Compound & System & Method & Remark & Site-averaged aa component of the Nd Born effective charge tensor [e] & Mean Nd BEC along b [e] & Mean Z*_cc(Nd) [e] & Site-averaged aa component of the Ti Born effective charge tensor [e] & Mean Ti BEC along b [e] & Mean Z*_cc(Ti) [e] \\
\hline
Nd-doped, O-deficient anatase TiO2 (2 Nd_Ti + 1 V_O in 16 f.u.) & stress-free P1 structure, lowest-energy arrangement identified, parent anatase axes, a ≤ b & PBEsol on r2SCAN+rVV10 geometries & not checked against measurements & 3.82 & 4.32 & 4.67 & 5.82 & 6.14 & 5.23 \\